When the gas-phase dissociative ionization e⁻ + Ir(hfac)(C2H4)2 → Ir(C2H4)2⁺ + hfac + 2 e⁻ (hfac: hexafluoroacetylacetonato) is calculated with r2SCAN-D4//ωB97X-D3(BJ) (remark: not checked against measurements; a ground state's spin is unsure), the thermodynamic threshold (T = 0 K) is 11.60 eV.
We ran r2SCAN-D4//ωB97X-D3(BJ) on gas-phase negative ion formation via e⁻ + MoF₂ → MoF⁻ + F (remark: not checked against measurements; a ground state's spin is unsure) and found that its thermodynamic threshold (T = 0 K) is 4.63 eV.
We ran ωB97M-V//ωB97X-D3(BJ) on the gas-phase dissociative ionization e⁻ + SiHEt2 → SiHEt⁺ + C2H5 + 2 e⁻ (remark: not checked against measurements) and found that its thermodynamic threshold (T = 0 K) is 10.50 eV.
We ran ωB97M-V//ωB97X-D3(BJ) on the gas-phase dissociative ionization e⁻ + BCl2(dmae) → BCl(dmae) + Cl⁺ + 2 e⁻ (dmae: 2-dimethylaminoethoxo) (remark: not checked against measurements) and found that its thermodynamic threshold (T = 0 K) is 18.25 eV.
We ran B2GP-PLYP-D3(BJ)//ωB97X-D3(BJ) on the gas-phase dissociative electron attachment e⁻ + RhCp(OH2) → Rh(OH2) + Cp⁻ (remark: not checked against measurements; a ground state's spin is unsure) and found that its thermodynamic threshold (T = 0 K) is 1.65 eV.
We ran B2GP-PLYP-D3(BJ)//ωB97X-D3(BJ) on dissociative electron attachment to gas-phase W(CO)₂(N₂) producing W(CO)₂⁻ and N₂ (remark: not checked against measurements) and found that its thermodynamic threshold (T = 0 K) is -0.03 eV.
When dissociative electron capture by gaseous CaH₂ to give CaH + H⁻ is calculated with ωB97M-V//ωB97X-D3(BJ) (remark: not checked against measurements), the thermodynamic threshold (T = 0 K) is 1.92 eV.
We ran r2SCAN-D4//ωB97X-D3(BJ) on gas-phase negative ion formation via e⁻ + SiHF → SiH⁻ + F (remark: not checked against measurements) and found that its thermodynamic threshold (T = 0 K) is 4.59 eV.
We ran r2SCAN-D4//ωB97X-D3(BJ) on the gas-phase dissociative ionization e⁻ + SnH3(SiMe3) → SnH2(SiMe3)⁺ + H + 2 e⁻ (remark: not checked against measurements) and found that its thermodynamic threshold (T = 0 K) is 9.74 eV.
We ran ωB97M-V//ωB97X-D3(BJ) on gas-phase negative ion formation via e⁻ + COI₂ → CI₂⁻ + O (remark: not checked against measurements) and found that its thermodynamic threshold (T = 0 K) is 5.21 eV.
We ran CCSD(T)//ωB97X-D3(BJ) on dissociative electron attachment to gas-phase ZrF₂(OH)₂ producing ZrF₂(OH)⁻ and OH (remark: not checked against measurements) and found that its thermodynamic threshold (T = 0 K) is 4.69 eV.
When the gas-phase dissociative electron attachment e⁻ + HfCpF → HfF + Cp⁻ is calculated with B2GP-PLYP-D3(BJ)//ωB97X-D3(BJ) (remark: not checked against measurements), the thermodynamic threshold (T = 0 K) is 2.56 eV.
We ran ωB97M-V//ωB97X-D3(BJ) on the gas-phase electron-impact dissociative ionization e + SeOF → SeO⁺ + F + 2e (remark: not checked against measurements) and found that its thermodynamic threshold (T = 0 K) is 13.41 eV.
We ran r2SCAN-D4//ωB97X-D3(BJ) on the gas-phase electron-impact dissociative ionization e + BCl₂(OSiH₃) → BCl(OSiH₃)⁺ + Cl + 2e (remark: not checked against measurements) and found that its thermodynamic threshold (T = 0 K) is 11.58 eV.
We ran B2GP-PLYP-D3(BJ)//ωB97X-D3(BJ) on dissociative electron capture by gaseous MnBr(CO)₅ to give Mn(CO)₅ + Br⁻ (remark: not checked against measurements) and found that its thermodynamic threshold (T = 0 K) is -1.12 eV.
When the gas-phase dissociative ionization e⁻ + MnMe(CO) → Mn(CO) + CH3⁺ + 2 e⁻ is calculated with CCSD(T)//ωB97X-D3(BJ) (remark: not checked against measurements; spin-contaminated; a structure keeps a stray imaginary mode; a ligand is only loosely held, with no true bond), the thermodynamic threshold (T = 0 K) is 11.66 eV.